free pair of neutral iron and rubidium atoms, lowest-energy electronic state found; scalar-relativistic r²SCAN; highest occupied orbital energy (0.6 Å apart): -2.57 eV; highest occupied orbital energy (0.7 Å apart): -2.37 eV; highest occupied orbital energy (0.8 Å apart): -3.39 eV; highest occupied orbital energy (0.9 Å apart): -4.80 eV; highest occupied orbital energy (1 Å apart): -5.33 eV; highest occupied orbital energy (1.1 Å apart): -4.67 eV
a free neutral Ta atom, lowest spin-unrestricted state found; scalar-relativistic r²SCAN; highest occupied orbital energy: -4.72 eV
free pair of neutral chlorine and calcium atoms, lowest-energy electronic state found; scalar-relativistic r²SCAN; highest occupied orbital energy (0.15 Å apart): -6.17 eV; highest occupied orbital energy (0.2 Å apart): -4.96 eV; highest occupied orbital energy (0.25 Å apart): -4.02 eV; highest occupied orbital energy (0.3 Å apart): -3.27 eV; highest occupied orbital energy (0.35 Å apart): -2.90 eV; highest occupied orbital energy (0.4 Å apart): -1.43 eV
free pair of neutral carbon and bromine atoms, lowest-energy electronic state found; scalar-relativistic r²SCAN; highest occupied orbital energy (0.125 Å apart): -3.34 eV; highest occupied orbital energy (0.15 Å apart): -3.29 eV; highest occupied orbital energy (0.2 Å apart): -3.22 eV; highest occupied orbital energy (0.25 Å apart): -3.22 eV; highest occupied orbital energy (0.3 Å apart): -3.00 eV; highest occupied orbital energy (0.35 Å apart): -3.26 eV
an isolated pair of neutral Sr and I atoms, lowest electronic state found; scalar-relativistic r²SCAN; highest occupied orbital energy (1.4 Å apart): -2.52 eV; highest occupied orbital energy (1.5 Å apart): -3.13 eV; highest occupied orbital energy (1.6 Å apart): -3.21 eV; highest occupied orbital energy (1.8 Å apart): -3.12 eV; highest occupied orbital energy (2 Å apart): -3.06 eV; highest occupied orbital energy (2.2 Å apart): -3.15 eV
free pair of neutral magnesium and ruthenium atoms, lowest-energy electronic state found; scalar-relativistic r²SCAN; highest occupied orbital energy (1.1 Å apart): -4.38 eV; highest occupied orbital energy (1.2 Å apart): -3.97 eV; highest occupied orbital energy (1.3 Å apart): -3.75 eV; highest occupied orbital energy (1.4 Å apart): -4.40 eV; highest occupied orbital energy (1.5 Å apart): -4.27 eV; highest occupied orbital energy (1.6 Å apart): -4.05 eV
free pair of neutral gallium and lutetium atoms, lowest-energy electronic state found; scalar-relativistic r²SCAN; highest occupied orbital energy (0.8 Å apart): -4.07 eV; highest occupied orbital energy (0.9 Å apart): -3.71 eV; highest occupied orbital energy (1 Å apart): -3.99 eV; highest occupied orbital energy (1.1 Å apart): -3.84 eV; highest occupied orbital energy (1.2 Å apart): -3.72 eV; highest occupied orbital energy (1.3 Å apart): -3.61 eV
an isolated pair of neutral As and Ag atoms, lowest electronic state found; scalar-relativistic r²SCAN; highest occupied orbital energy (0.8 Å apart): -6.87 eV; highest occupied orbital energy (0.9 Å apart): -6.11 eV; highest occupied orbital energy (1 Å apart): -5.27 eV; highest occupied orbital energy (1.1 Å apart): -4.96 eV; highest occupied orbital energy (1.2 Å apart): -5.25 eV; highest occupied orbital energy (1.3 Å apart): -5.43 eV
free pair of neutral gallium and germanium atoms, lowest-energy electronic state found; scalar-relativistic r²SCAN; highest occupied orbital energy (1.2 Å apart): -6.11 eV; highest occupied orbital energy (1.3 Å apart): -5.85 eV; highest occupied orbital energy (1.4 Å apart): -5.62 eV; highest occupied orbital energy (1.5 Å apart): -5.41 eV; highest occupied orbital energy (1.6 Å apart): -5.21 eV; highest occupied orbital energy (1.8 Å apart): -4.87 eV
free pair of neutral niobium and bismuth atoms, lowest-energy electronic state found; scalar-relativistic r²SCAN; highest occupied orbital energy (0.9 Å apart): -4.45 eV; highest occupied orbital energy (1 Å apart): -4.36 eV; highest occupied orbital energy (1.1 Å apart): -4.05 eV; highest occupied orbital energy (1.2 Å apart): -3.55 eV; highest occupied orbital energy (1.3 Å apart): -4.12 eV; highest occupied orbital energy (1.4 Å apart): -3.49 eV
free pair of neutral chlorine and tellurium atoms, lowest-energy electronic state found; scalar-relativistic r²SCAN; highest occupied orbital energy (0.25 Å apart): -2.49 eV; highest occupied orbital energy (0.3 Å apart): -3.41 eV; highest occupied orbital energy (0.35 Å apart): -2.38 eV; highest occupied orbital energy (0.4 Å apart): -1.96 eV; highest occupied orbital energy (0.45 Å apart): -2.09 eV; highest occupied orbital energy (0.5 Å apart): -3.12 eV
free pair of neutral zirconium and rhodium atoms, lowest-energy electronic state found; scalar-relativistic r²SCAN; highest occupied orbital energy (1.3 Å apart): -3.27 eV; highest occupied orbital energy (1.4 Å apart): -3.28 eV; highest occupied orbital energy (1.5 Å apart): -3.23 eV; highest occupied orbital energy (1.6 Å apart): -3.19 eV; highest occupied orbital energy (1.8 Å apart): -2.74 eV; highest occupied orbital energy (2 Å apart): -3.03 eV
free pair of neutral silver and indium atoms, lowest-energy electronic state found; scalar-relativistic r²SCAN; highest occupied orbital energy (0.35 Å apart): -5.37 eV; highest occupied orbital energy (0.4 Å apart): -4.00 eV; highest occupied orbital energy (0.45 Å apart): -3.88 eV; highest occupied orbital energy (0.5 Å apart): -5.19 eV; highest occupied orbital energy (0.6 Å apart): -4.65 eV; highest occupied orbital energy (0.7 Å apart): -3.35 eV
an isolated pair of neutral S and Te atoms, lowest electronic state found; scalar-relativistic r²SCAN (remark: the basis may hold a barely bound electron too tightly); highest occupied orbital energy (0.4 Å apart): -0.71 eV
free pair of neutral xenon and lutetium atoms, lowest-energy electronic state found; scalar-relativistic r²SCAN; highest occupied orbital energy (1.5 Å apart): -2.87 eV; highest occupied orbital energy (1.6 Å apart): -2.91 eV; highest occupied orbital energy (1.8 Å apart): -2.49 eV; highest occupied orbital energy (2 Å apart): -2.39 eV; highest occupied orbital energy (2.2 Å apart): -2.38 eV; highest occupied orbital energy (2.4 Å apart): -2.38 eV
free pair of neutral argon and krypton atoms, lowest-energy electronic state found; scalar-relativistic r²SCAN; highest occupied orbital energy (1.1 Å apart): -2.36 eV; highest occupied orbital energy (1.2 Å apart): -2.76 eV; highest occupied orbital energy (1.3 Å apart): -2.72 eV; highest occupied orbital energy (1.4 Å apart): -2.52 eV; highest occupied orbital energy (1.5 Å apart): -2.14 eV; highest occupied orbital energy (1.6 Å apart): -2.45 eV